With HSE06 ΔSCF on r2SCAN+rVV10 geometries, we obtain for an N atom (in C7H12HfNS; bonded to 2 C and Hf) of the adsorbed product of the step O-Hf(C5H5)(NMe2)2* + H2S → O-Hf(C5H5)(NMe2)(SH)* + HNMe2 (earlier: HfCp(NMe2)3 binds at O-H and loses NMe2 as HNMe2) on α-cristobalite SiO2(101) surface with 4.9 single silanol groups per nm² (coverage 0.61 × 10¹⁴ cm⁻²) (remark: not checked against measurements; the product may have lower forms) a core-level N 1s binding-energy shift (relative to N bonded to 2 C and Hf in gaseous HfCp(NMe2)3) of 0.48 eV.
Calculations on an N atom (in C4H14N3Zr; bonded to 2 H and Zr; accepting an H bond from N) of the adsorbed product of the step N-Zr(NMe2)3* + NH3 → N-Zr(NH2)(NMe2)2* + HNMe2 (earlier: Zr(NMe2)4 binds at N-H and loses NMe2 as HNMe2) on β-Si3N4 (0001) facet functionalized with NH2 at 6.0/nm² and NH at 6.0/nm² (coverage 0.67 × 10¹⁴ cm⁻²) with r2SCAN ΔSCF on r2SCAN+rVV10 geometries (remark: not checked against measurements; the product may have lower forms) yield a core-level N 1s binding-energy shift (relative to N bonded to 3 H in gaseous NH3) of -4.47 eV, an initial-state part of the N 1s shift (relative to N bonded to 3 H in gaseous NH3) of -1.72 eV and a final-state (screening) part of the N 1s shift (relative to N bonded to 3 H in gaseous NH3) of -2.75 eV.
With HSE06 ΔSCF on r2SCAN geometries, we obtain for B on Si's site next to a vacancy of N in Si2N2O in Cmc21 (charge 0, atom: N with 1 B at 1.46 Å and 2 Si at 1.74 Å, 1.5 Å from the defect) (remark: such values missed their lab check) a core-level N 1s binding-energy shift (relative to the perfect crystal) of 0.26 eV.
Calculations on P on N's site next to a vacancy of N in wurtzite GaN in P63mc (charge -1, atom: N with 4 Ga at 1.89 to 1.99 Å, 3.4 Å from the defect) with HSE06 ΔSCF on r2SCAN geometries (remark: such values missed their lab check) yield a core-level N 1s binding-energy shift (relative to the perfect crystal) of -0.88 eV.
Calculations on an N atom (in C6H18HfN3; bonded to 2 C and Hf; accepting an H bond from O; one of 3 alike) of the adsorbed product of the step O-H* + Hf(NMe2)4 → O-Hf(NMe2)3* + HNMe2 on GaAs(110) with one OH on each surface Ga atom and one H on each surface As atom (coverage 0.74 × 10¹⁴ cm⁻²) with PBEsol ΔSCF on r2SCAN+rVV10 geometries (remark: not checked against measurements; the surface is metastable, as it has a lower form; the product may have lower forms) yield a core-level N 1s binding-energy shift (relative to N bonded to 2 C and Hf in gaseous Hf(NMe2)4) of -0.58 eV.
With r2SCAN ΔSCF on r2SCAN+rVV10 geometries, we obtain for an N atom (in C8H25MoN4; bonded to 2 C and Mo; N-C 1.45 Å, N-Mo 1.97 Å; one of 2 alike) of reacted Mo(NMe2)4 (turned into C8H25MoN4 (with H from the slab, on Ru)) on Ru(0001), with a full layer of H in fcc hollows (coverage 0.99 per nm²) (remark: not checked against measurements; other products may be lower) a core-level N 1s binding-energy shift (relative to N bonded to 2 C and Mo in gaseous Mo(NMe2)4, after adding the adsorbate-free surface's work function) of 0.19 eV, an initial-state part of the N 1s shift (relative to N bonded to 2 C and Mo in gaseous Mo(NMe2)4, after adding the adsorbate-free surface's work function) of 2.34 eV and a final-state (screening) part of the N 1s shift (relative to N bonded to 2 C and Mo in gaseous Mo(NMe2)4, after adding the adsorbate-free surface's work function) of -2.15 eV.
With r2SCAN ΔSCF on r2SCAN+rVV10 geometries, we obtain for an N atom (in C8H24N4Ta; bonded to 2 C and Ta, and to Mo of the surface; N-C 1.45 to 1.47 Å, N-Ta 2.35 Å, N-surface Mo 2.19 Å) of reacted Ta(NMe2)5 (split into C8H24N4Ta (on Mo) and C2H6N (on Mo)) on Mo(110) (clean surface) (coverage 0.89 × 10¹⁴ cm⁻²) (remark: not checked against measurements; other products may be lower) a core-level N 1s binding-energy shift (relative to N bonded to 2 C and Ta in gaseous Ta(NMe2)5, the mean over its unlike such atoms, after adding the adsorbate-free surface's work function) of 0.39 eV, an initial-state part of the N 1s shift (relative to N bonded to 2 C and Ta in gaseous Ta(NMe2)5, the mean over its unlike such atoms, after adding the adsorbate-free surface's work function) of 2.47 eV and a final-state (screening) part of the N 1s shift (relative to N bonded to 2 C and Ta in gaseous Ta(NMe2)5, the mean over its unlike such atoms, after adding the adsorbate-free surface's work function) of -2.08 eV.
With HSE06 ΔSCF, we obtain for an N atom (bonded to 1 H at 1.01 Å and 2 Si at 1.71 to 1.73 Å; 4.6 Å into the amorphous Si4O5N2 from the interface) in a stack of Si(001)–Si4O5N2 interface (remark: atoms' shifts narrowly missed their lab check; one small model of the interface) a core-level N 1s binding-energy shift (relative to the mean line inside the amorphous Si4O5N2) of 0.48 eV.